Computed values

crystal, space group, case, functional, remark, result
"HfO2:(Gd,Nb) in the polar Pca2₁ phase, on 12.5% and 12.5% of cation sites respectively", -, "unstressed, one Hf24Gd4Nb4O64 SQS, uniform polarization inversion, SA-type oxygen displacement across the cation planes, Pbcm structure on the path", HSE06 on r2SCAN+rVV10 geometries, 4f levels left out, calculated band gap (at the transition state) 4.5 eV
adsorbed HBr on clean In0.5Ga0.5As(110), -, 0.69 intact molecules per nm², r2SCAN+rVV10, "this method missed its lab check; the alloy is an ordered stand-in; at best metastable, as a reacted form is lower in r2SCAN+rVV10", adsorption energy (negative if bound) -0.43 eV
amorphous Ga-Zn oxide (Ga:Zn = 1:2), -, "Zn atom (bonded to 3 O; to 4 O without the defect; 2.80 Å from the defect) at an O vacancy holding two H (charge +2; as one H on metal and a hydroxyl; the missing O was bonded to 1 Ga and 3 Zn; nearest metals Ga at 1.9 Å, Zn at 1.9 Å, Zn at 2.1 Å, Zn at 2.8 Å and Zn at 3.3 Å)", r2SCAN meta-GGA, "such values missed their lab check; a learned potential made the glass; the sign means little, as η is near 1", quadrupole coupling C_Q of ⁶⁷Zn 42.7 MHz; field-gradient asymmetry η 0.96
MoF6 adsorbed on hydroxylated hexagonal La2O3(0001) with 10.0 OH per nm², -, 0.83 intact molecules per nm², r2SCAN+rVV10, "not checked against measurements; one of several forms of this termination; the surface is metastable, as it has a lower form; a bond of the surface opens", adsorption energy (negative if bound) -3.59 eV
gas-phase dissociation AlMe2Et⁺ → AlMe2 + C2H5⁺, -, -, ωB97M-V//ωB97X-D3(BJ), not checked against measurements, dissociation energy at 0 K 3.02 eV
amorphous WO3 with 4.1 OH per nm² (a model of tungsten's native oxide), -, "reaction O-H* + Ru(EtCp)2 → O-Ru(EtCp)* + EtCpH (Ru(EtCp)2 = bis(ethylcyclopentadienyl)ruthenium) at a full inhibitor layer of trimethoxy(propyl)silane (bound by Si(nPr)(OMe)3 + H* → SiC5H13O2* + CH4O; 2.0 per nm²), less one molecule per cell,, 1.46 nm² cell", HSE06-D3(BJ)//r2SCAN+rVV10, "not checked against measurements; from a constrained structure, not a true saddle; one patch of a glass that a learned potential made", "transition-state energy (relative to the separated reactants) -0.01 eV; activation barrier (from the adsorbed state) 1.16 eV; shift of the transition-state energy by the inhibitor (inhibited less uninhibited surface, each at its best site) 0.12 eV"
the reaction H2* + I* → HI* + H* on Cu(111), -, -, rev-vdW-DF2, "this method missed its lab check; probably too high; only an estimate, as no saddle converged", activation barrier from the separately adsorbed reactants 1.24 eV
α-quartz SiO2(0001) with 9.7 geminal silanols per nm², -, "B atom (bonded to 3 Cl, and to O of the surface) of intact adsorbed BCl3, coverage 0.70 per nm²", r2SCAN+rVV10, -, shortest bond length B-Cl 1.82 Å; longest bond length B-Cl 1.85 Å; bond length B-O (to the surface) 1.55 Å; height above the adsorbate-free surface's top heavy atom 1.6 Å
the gas-phase ion-pair formation e⁻ + GeFI3 → GeI3⁺ + F⁻ + e⁻, -, -, r2SCAN-D4//ωB97X-D3(BJ), not checked against measurements, thermochemical threshold energy at 0 K 9.06 eV
gas-phase EI fragmentation pathway RhClBr2 + e⁻ → RhBr2 + Cl⁺ + 2e⁻, -, -, CCSD(T)//ωB97X-D3(BJ), not checked against measurements; a ground state's spin is unsure, thermochemical threshold energy at 0 K 15.17 eV
a (111) superlattice of rock-salt MgO and BeO, -, "5 and 1 cation planes in turn, stress-free, space group C2/m, pseudocubic axes a ≤ b ≤ c, single domain at 0 K and fixed strain", DFT (PBEsol), "not checked against measurements; r2SCAN+rVV10 misses the rise in permittivity seen in real (Be,Mg)O films", lowest principal static permittivity 8.78; middle principal static permittivity 10.3; highest principal static permittivity 11.4
cubic Si (silicon), #227, "cleavage fracture on a (110) plane decorated with Ge_Si substitutional defects, germanium sheet concentration 1.19/nm², equivalent to 1 in every 4 primitive planar cells, neutral supercell, split at an interlayer distance of 1.92 Å", PBEsol on rescaled r2SCAN geometries, not checked against measurements, "change in the relaxed work of separation per Ge atom (its segregation energy from the crystal to the new surface, negative if it embrittles) -0.31 eV; relative change in the relaxed work of separation (from the pure crystal's) -1.8 %; relaxed work of separation (both faces together) 3.16 J/m²"
an isolated pair of neutral K and Lu atoms, -, "lowest electronic state found, head-on collision, by centre-of-mass energy", scalar-relativistic PBE0, not checked against measurements, distance of closest approach (at 1000 eV) 0.595 Å; distance of closest approach (at 3000 eV) 0.4246 Å
reactant complex of the gas-phase ligand exchange Cu(acac)2 + AlH3 → CuH(acac) + AlH2(acac), -, doublet; acac: acetylacetonate, ωB97X-D3(BJ), -, entropy at 298 K and 1 bar relative to the separated reactants -140.2 J/(mol K); total Hirshfeld charge on the first reactant's atoms 0.29 e; net spin population on the first reactant's atoms 1.00
the gas-phase dissociation MoO2FCl⁺ → MoOFCl + O⁺, -, -, ωB97M-V//ωB97X-D3(BJ), not checked against measurements, dissociation energy at 0 K 7.81 eV
interstitial proton bonded to nitrogen at a (21-30)-oriented 180° domain wall of wurtzite AlN, -, "stepped IDB* (a kink each 2½ cells), propagating through movement of those kinks, net defect charge +1, one defect in each 82 Å² of wall", r2SCAN on r2SCAN+rVV10 geometries, not checked against measurements, barrier for the same area of wall without the defect 1.027 eV
c-boron phosphide, -, "F_{P}, 1×10²⁰ defects per cm³ in the +1 charge state, 1 unpaired spin each, F displaced from the lattice site, without phonon-carrier scattering", PBEsol (partly with r2SCAN force constants) + T-matrix and Boltzmann transport, "the same calculation in r2SCAN missed its lab check on dopants that give free carriers; leaves out scattering by the defect's spin or reorientation; from a small supercell, whose images affect the defect strongly", mean phonon-defect scattering rate (1.5 THz) 0.41 ns⁻¹; mean phonon-defect scattering rate (2 THz) 1.4 ns⁻¹; mean phonon-defect scattering rate (3 THz) 11 ns⁻¹; mean phonon-defect scattering rate (4 THz) 210 ns⁻¹; mean phonon-defect scattering rate (6 THz) 130 ns⁻¹; mean phonon-defect scattering rate (8 THz) 150 ns⁻¹
amorphous phase of In-Ga-Zn-O with 3:1:2 cation stoichiometry, -, "In atom (bonded to 5 O; 3.96 Å from the defect) at an O vacancy holding one H (charge +1; as H on metal; the missing O was bonded to 2 In, 1 Ga and 1 Zn; nearest metals In at 2.0 Å, In at 2.2 Å, Ga at 2.3 Å, Zn at 2.9 Å and Ga at 3.3 Å)", r2SCAN meta-GGA, "such values missed their lab check, which had only other elements; a learned potential made the glass", quadrupole coupling C_Q of ¹¹⁵In -236 MHz; field-gradient asymmetry η 0.12
gas-phase dissociative ionization e⁻ + Ru(dmpd)2 → Ru(dmpd)⁺ + dmpd + 2 e⁻, -, "dmpd: 2,4-dimethylpentadienyl", ωB97M-V//ωB97X-D3(BJ), not checked against measurements, thermochemical threshold energy at 0 K 10.32 eV
cubic Ga2RuLi, #225, "no grain boundaries, completely diffuse surface scattering, orientation average", r2SCAN with spin–orbit coupling + a Boltzmann size-effect model, not checked against measurements; its bulk resistivity comes from a calculation that missed its lab check, thin-film resistivity at 295 K (5 nm thick) 32.4 μΩ cm; thin-film resistivity at 295 K (10 nm thick) 27.9 μΩ cm; thin-film resistivity at 295 K (20 nm thick) 25.7 μΩ cm; thin-film resistivity at 295 K (50 nm thick) 24.5 μΩ cm
Mo(110) + 0.9 I nm⁻² (terrace), -, "etch step *MoI + *I → MoI2(g) (the Mo is an adatom, and takes I from the terrace), 1.12 nm^2 surface supercell", r2SCAN+rVV10, the open-shell product is less sure, zero-point correction to the reaction energy (to the separated products) -0.04 eV
an O vacancy in amorphous InGaZnO4, -, "mean over 5 sites with 3 In + 1 Zn around the O site, Fermi level at the conduction band minimum, against ½O2", HSE06 hybrid DFT, "a learned potential made the glass; not checked against measurements; some of its traps are shallow in r2SCAN, and may ionise in a larger cell", formation energy (charge 0) 3.32 eV
gas-phase reaction Si(nBu)Cl3 → SiHCl3 + C4H8, -, C4H8: 1-butene, transition-state theory on r2SCAN-D4//PBE0-D3(BJ), not checked against measurements, log10 of the high-pressure rate constant in s⁻¹ (200 °C) -20.2; log10 of the high-pressure rate constant in s⁻¹ (300 °C) -14.4; log10 of the high-pressure rate constant in s⁻¹ (400 °C) -10.2
cubic TiN (titanium nitride), #225, "isolated 2.33 nm thick (100) slab, number of atomic layers: 11, T: 300 K, transport axis: [011]", r2SCAN meta-GGA, not checked against measurements, ballistic conductance per width 36.4 G₀/nm; ballistic conductance per cross-sectional area 1.21 ×10¹⁵ S/m²; ratio to the bulk's ballistic conductance per area 0.963; ratio to the bulk's conductivity (at the same constant relaxation time) 0.929